[BEEF-vdW] orthorhombic AuPtCu7 (space group #44): computed Eg = 0.00 eV
[HSE06 hybrid DFT] Ca2Rh (space group Fm-3m), (111) surface, 15.7 Å film: density of states N(E) averaged over approximately EF ± 0.2 eV = 0.658 states/eV per atom